Calculated properties

When LaNiAlN (space group No. 129) is calculated with r2SCAN meta-GGA, the mean Bader atomic volume of lanthanum is 20.1 Å3, the mean Bader atomic volume of nickel is 20.8 Å3, the mean Bader atomic volume of aluminum is 7.1 Å3 and the mean Bader atomic volume of nitrogen is 16.5 Å3.
We ran r²SCAN+U on U2I6Br (space group No. 1) and found that its Js is 0.12 T.
We ran r2SCAN meta-GGA on Ta3Nb2B6 (space group No. 65) and found that its CIELAB lightness L* is 77, its a* value is 0.00, its CIELAB b* is 5 and its CIELAB chroma C* is 5.
When DyPtSb (space group No. 216) is calculated with r2SCAN meta-GGA, the antimony 5p occupation number per atom is 3.6 and the occupied Sb 5p band center relative to the valence band maximum is -3.49 eV.
We ran r2SCAN meta-GGA on La4ZnIn (space group No. 12) and found that its mean Bader atomic volume of lanthanum is 31.2 Å3, its mean Bader atomic volume of zinc is 29.8 Å3 and its mean Bader atomic volume of indium is 37.6 Å3.
We ran r2SCAN meta-GGA on Li2U2ZrS6 (space group No. 12) and found that its E_form is -1.76 eV/atom.
We ran r2SCAN meta-GGA on Ca2Zn3InAl4 (space group P-4m2) and found that its bulk modulus is 63 GPa.
We ran r2SCAN meta-GGA on Y2Mn4Ga3C3 (space group No. 5) and found that its yttrium 4d occupation number per atom is 2.2, its manganese 3d occupation number per atom is 5.6, its normalized first moment of the occupied Mn 3d projected density of states about EF is -2.87 eV, its gallium 4s occupation number per atom is 1.0, its normalized first moment of the occupied Ga 4s projected density of states about EF is -7.07 eV and its gallium 4p occupation number per atom is 2.4.
We ran r2SCAN meta-GGA on BaNi2In3 (space group No. 63) and found that its plasma energy ħω_p is 2.91 eV, its rms band velocity at the Fermi level is 3.38 ×10⁵ m/s, its ρλ is 21.5 ×10⁻¹⁶ Ω m², its lowest free-carrier plasma energy is 2.81 eV, its maximum plasma frequency is 2.98 eV and its figure of merit ρλ along the optimal transport axis is 18.1 ×10⁻¹⁶ Ω m².
We ran r2SCAN meta-GGA on BaAgAl2 (space group No. 166) and found that its absorption cross section per unit volume of a small sphere in water from 400 to 700 nm is 18 μm²/μm³ and its absorption cross section per unit volume of a small sphere in water from 700 to 1350 nm is 9.0 μm²/μm³.
When BaPtF6 (barium hexafluoroplatinate) (space group No. 166) is calculated with r2SCAN meta-GGA, the Bader partial charge averaged over Ba sites is 1.79 e, the Bader partial charge averaged over Pt sites is 2.03 e and the Bader partial charge averaged over F sites is -0.64 e.
We ran r2SCAN meta-GGA on YAg3Zn8 (space group No. 156) and found that its closest Zn–Zn contact distance is 2.50 Å, its NN Ag–Zn separation is 2.92 Å and its NN Y–Zn separation is 2.98 Å.